First-principles data

crystal  symmetry  theory  energy of mixing from CaSeO3 and CaSO3 in the Pnma structure [meV/atom]
Ca$_{4}$SeS$_{3}$O$_{12}$  #6  PBE  3.971